DFT results

[DD-RSH-CAM] HgCdTe2 (P3m1), Te vacancy, site 1b at 1/3 2/3 0.87 (remark: further charges may be stable): transition level above valence band (+2/0) = 0.57 eV, transition level below conduction band (+2/0) = 0.29 eV
[r2SCAN+rVV10] AgSbTe2 (R-3m), (10-11) surface, ending in half a plane of Ag over Te: tensile surface stress averaged over directions = -0.9 N/m
[r2SCAN] Au1 K1 O2 (Pmmm), (001) slab, top layer half a plane of K, then O: outer atoms move out from slab middle (K) = -0.41 Å
[r2SCAN with HSE06 band edges] In1 S6 Sc3 (R3), antisite indium on the sulfur sublattice (InS), site 9b at 0.01 0.31 0.1, in the growth that favours it most (remark: further charges may be stable): formation energy with Fermi level at valence band top (charge +3) = -2.03 eV, formation energy with Fermi level at valence band top (charge +2) = -0.50 eV, formation energy with Fermi level at valence band top (charge +1) = 1.08 eV, formation energy with Fermi level at valence band top (charge 0) = 3.46 eV
[r2SCAN with HSE06 band edges] S2 Se1 Zn3 (Cc), selenium vacancy (VSe), in the growth that favours it most (remark: further charges may be stable): formation energy with Fermi level at valence band top (charge +2) = -0.82 eV, formation energy with Fermi level at valence band top (charge +1) = 1.13 eV, formation energy with Fermi level at valence band top (charge 0) = 2.29 eV, formation energy with Fermi level at valence band top (charge -1) = 4.93 eV, formation energy with Fermi level at valence band top (charge -2) = 7.42 eV
[DD-RSH-CAM] Sr3O(CO4) (I4/mcm), Y on Sr's site, site 8h at 0.18 0.68 0: transition level above valence band (+1/0) = 6.68 eV, transition level below conduction band (+1/0) = 1.69 eV, transition level above valence band (0/-1) = 7.61 eV, transition level below conduction band (0/-1) = 0.76 eV
[HSE06] N3 Sc1 W1 (R3c), carbon dopant on a nitrogen site (CN) (remark: further charges may be stable): transition level above valence band (+3/-1) = 1.84 eV, transition level below conduction band (+3/-1) = 0.60 eV
[HSE06] ordered Hf₀.₅Zr₀.₅O₂ (P2₁), (001) slab, top layer O, then O and Zr, from the bulk band edges: ionization potential = 8.56 eV
[HSE06] ordered Sn₀.₅Ge₀.₅Te (Pnma), (001) slab, top layer Ge, then Te, from the bulk band edges: ionization potential = 4.66 eV
[r2SCAN] S4 V5 (I4/m), (100) slab, top layer S, then V: surface energy = 1.11 J/m2
[r2SCAN] diamond cubic Si (Fd3̄m), indium–indium complex (InSi–InSi): transition level above valence band (0/-1) = 0.56 eV
[DD-RSH-CAM] theta-Al₂O₃, oxygen self-interstitial (Oᵢ) (remark: further charges may be stable): zero phonon line (hole capture at charge -1) = 4.81 eV, relaxation energy (hole capture at charge -1) = 3.17 eV, mean phonon energy (hole capture at charge -1) = 57 meV, lower bound on the Huang Rhys factor (hole capture at charge -1) = 55.6, classical barrier to nonradiative capture (hole capture at charge -1) = 0.21 eV, emission peak if radiative (hole capture at charge -1) = 1.64 eV
[r2SCAN+rVV10 with HSE06 band edges] Br1 Ga1 Po1 (P2₁/c), bromine self-interstitial (Brᵢ), in the growth that favours it most: formation energy with Fermi level in mid gap = 1.56 eV
[r2SCAN] ZnGeAsP (Cc), (010) surface, ending in ZnGeAsP over ZnGeAsP: empty surface states below conduction bottom = 0.60 eV, tensile surface stress averaged over directions = 0.7 N/m
[r2SCAN] Sc6PTe3Se2 (C2/m), (010) surface, ending in TeSe over 2 Sc: outer atoms move out from slab middle (Se) = 0.02 Å, outer atoms move out from slab middle (Te) = 0.19 Å
[HSE06] monoclinic Ga₂O₃, indium–iron complex (InGa–FeGa): binding energy (positive if they attract) (Fe_Ga(+1) + In_Ga(0) → Fe_Ga–In_Ga(+1)) = 0.04 eV, binding energy (positive if they attract) (Fe_Ga(0) + In_Ga(0) → Fe_Ga–In_Ga(0)) = 0.00 eV, binding energy (positive if they attract) (Fe_Ga(-1) + In_Ga(0) → Fe_Ga–In_Ga(-1)) = 0.02 eV